Computed values

crystal	symmetry	case	method	remark	result
amorphous In-Ga-Zn oxide (In:Ga:Zn = 1:4:1)	-	O atom (bonded to 1 In and 3 Ga; to 3 Ga without the defect; 3.89 Å from the defect) at an O vacancy (charge +2; the missing O was bonded to 1 In, 1 Ga and 1 Zn; nearest metals Ga at 2.0 Å, Zn at 2.3 Å, In at 2.8 Å, Ga at 3.1 Å and Zn at 3.1 Å)	HSE06 on r2SCAN geometries	such values missed their lab check; a learned potential made the glass; includes a lasting rearrangement of the glass; the sign means little, as η is near 1	¹⁷O quadrupole coupling constant (C_Q) -4.51 MHz
bixbyite In2O3	-	Mo replacing In neighboring N replacing O (Mo_In–N_O), charge +1, spin 1/2, on the In site with 6 O at a mean 2.19 Å, about C1 symmetry, nucleus: N with 1 Mo at 1.76 Å and 3 In at 2.25 to 2.46 Å, part of the defect, 1.76 Å from the atom with the most spin	r2SCAN on HSE06 geometries	-	¹⁴N nuclear quadrupole coupling constant -1.48 MHz; local spin population from Voronoi analysis -0.063 electrons
dissociation of adsorbed CH3OH into CH2OH* and H* on Ru(0001) bearing 1.3 hexafluoroacetylacetonate per nm²	-	1.59 nm² cell, hfac: hexafluoroacetylacetonate	rev-vdW-DF2	this method missed its lab check on clean surfaces' barriers; the clean surface's cell may differ in width	ΔE_a,app (covered − clean), with gas-phase reference states -0.34 eV
In-Ga-Zn oxide (amorphous, 2:1:2 metal atomic ratio)	-	Zn atom (neighbours O at 1.92, 1.95 and 2.00 Å; H at 1.64 Å; nearest metal Zn at 2.73 Å; 1.64 Å from the defect) at an O vacancy holding one H (charge 0; as H on metal; the missing O was bonded to 1 In and 3 Zn; nearest metals Zn at 1.8 Å, Zn at 2.3 Å, Zn at 2.3 Å, In at 3.1 Å and Zn at 3.6 Å)	LAK on r2SCAN geometries	not checked against measurements; a learned potential made the glass; the isotropic part lacks core polarization; this form is never the stable one in HSE06	isotropic part of the ⁶⁷Zn hyperfine interaction 26.7 MHz; smallest-magnitude principal component of the zinc-67 hyperfine interaction 24.2 MHz; intermediate-magnitude principal value of the ⁶⁷Zn hyperfine tensor 25.5 MHz; ⁶⁷Zn hyperfine tensor eigenvalue of greatest magnitude 30.2 MHz
F-43m InSb host with magnesium incorporated at 6.25% of the indium lattice positions (9.0×10²⁰ cm⁻³)	-	periodic dopant array, charge state q = 0, cell fixed to the undoped r2SCAN+rVV10 lattice, no SOC	TASK on r2SCAN geometries	the same calculation in HSE06 missed its lab check	calculated Δ(E_C − E_V) on doping for the host-like band edges 0.188 eV
tetragonal AlN2Ti	I4_1/amd	Ga replacing Al (Ga_Al), ordered alloy	optB86b-vdW on r2SCAN geometries	not checked against measurements	defect formation energy of dissolved Ga, chemical potentials fixed by bulk Ga and bulk Al 2.80 eV
bare C54-TiSi2(001)	-	recoil ejection of Si from the surface, kick 25° from the outward normal at a random open azimuth to the Si atom, which has 4 Si-Ti and 3 Si-Si bonds to the surface and is outermost, 1.57 nm² cell at 0 K	r²SCAN	not checked against measurements	vertical dissociation energy for removing a neutral silicon atom at fixed geometry 5.42 eV
bare AlN(10-10)	-	ordered monolayer of the phosphonic acid C6H2F5O3P (R-PO(OH)2 → RPO3H* + H*, R = pentafluorophenyl, H* on a surface anion)	optB88-vdW on rev-vdW-DF2 geometries	this kind of calculation missed its lab check; at one density or more, protons moved, so the layer isn't quite the equation's product; at one density or more, the molecules pull a cation off the surface, and may etch it	packing density with the lowest energy per molecule among 2.59, 3.24 and 4.32 3.24 molecules/nm²